First-principles data

otherwise clean GaN(10-10) slab with a single In atom in the nearest like top site that has no bond to the site, reaction NH3(g) + CH3* → NH2* + CH4(g) (exchange with a surface group; the molecule's H atom bonds to the surface group's C atom, and the rest of the molecule stays on the surface) at a surface Ga atom, N-H at a neighbouring site, 1.32 nm² periodic surface cell | transition-state theory on r2SCAN+rVV10 (remark: not checked against measurements; a higher saddle may lie on the way; the barrier may be largely the molecule's release from another site; the saddle may be that of another motion) | log10 of the rate in s⁻¹ per unoccupied site for gas-phase reactant at 1 Torr crossing the barrier at 700 °C: 3.1 | log10 of the rate in s⁻¹ per unoccupied site for gas-phase reactant at 1 Torr crossing the barrier at 900 °C: 3.2 | log10 of the rate in s⁻¹ per unoccupied site for gas-phase reactant at 1 Torr crossing the barrier at 1100 °C: 3.2 | log10[k(700 °C)/s⁻¹], starting from the adsorbed state: 6.5 | log10[k(900 °C)/s⁻¹], starting from the adsorbed state: 7.9 | log10[k(1100 °C)/s⁻¹], starting from the adsorbed state: 8.9